Compound & Space group & Case & Theory & Remark & Result \\
\hline
NiSi & Pnma & free-standing 0.74 nm diameter [001] nanowire, 20 atoms per repeat, as Ni10Si10 & RPBE on rescaled r²SCAN geometries & this method missed its lab check on elements' work functions; partly reconstructed from the ideal cut & work function 4.50 eV \\
polar orthorhombic (Pca21) ZrO2 with Mg on 3.12% of the cation sites and compensating vacancies on 1.56% of the O sites & - & (001) film at +2% biaxial strain, one quasi-random Zr31MgO63 cell, lowest unconstrained path found for polarization reversal in 32 formula units & r²SCAN+rVV10 & not checked against measurements; the path passes a structure below both polar states; its saddle is one of uniform reversal & polarisation switching barrier 17.5 meV per formula unit \\
fluorine–scandium neutral-atom pair in isolation & - & lowest electronic state found, spin-unrestricted & scalar-relativistic ωB97M-V & unlike r2SCAN's & number of unpaired electrons (n$_{α}$ − n$_{β}$) at r = 0.9 Å 0.00; number of unpaired electrons (n$_{α}$ − n$_{β}$) at r = 1 Å 0.00 \\
reaction Rh(acac)(CO)2* → Rh(acac)(CO)* + CO* on Rh(211) & - & acac: acetylacetonate & optB88-vdW//rev-vdW-DF2 & this method puts whole depositions too far uphill & reaction energy for separately adsorbed reactants and products -0.25 eV \\
otherwise H-passivated Si(111) surface & - & reaction H2O(g) → OH* + H* (dissociative adsorption) at two neighbouring top atoms (bare Si and bare Si), 1.15 nm² cell & r²SCAN+rVV10 & not checked against measurements & E$_{ads}$ of the unreacted molecule (negative = bound) -0.80 eV; E(product) − E(separated reactants) -2.92 eV \\
surface reaction WO$_{2}$F_ads → WO$_{2}$_ads + F_ads on single-crystal W(110) & - & - & rev-vdW-DF2 & - & breaking W-F bond distance at the TS 2.59 Å; absolute value of the transition-state imaginary frequency, frozen slab 89 cm⁻¹; net QTAIM charge on the adsorbate in the transition state -1.74 e; ZPVE correction to the forward barrier height -0.02 eV \\
gaseous WF4⁻ & - & doublet, anion of: tungsten tetrafluoride & B2GP-PLYP-D3(BJ)//ωB97X-D3(BJ) & - & electronic energy of the S = 3/2 state relative to the S = 1/2 state 0.19 eV \\
one Ir atom on free-standing monolayer h-BN with a 21.8° tilt boundary of pentagons and heptagons, with B-B bonds & - & - & r²SCAN+rVV10 & this method missed its lab check & binding energy at the most stable site, relative to the free atom (positive = bound) 3.32 eV; transition-state energy for penetration relative to the free atom -0.52 eV; formation energy at the most stable site, referenced to bulk Ir 4.26 eV; relative energy of the pass-through transition state (zero: Ir atom in its bulk) 7.06 eV; lowest-energy-site energy with respect to an adatom on the pristine monolayer -2.26 eV; energy difference between the penetration transition state and an adatom on the pristine sheet, positive if the transition state is higher 0.55 eV \\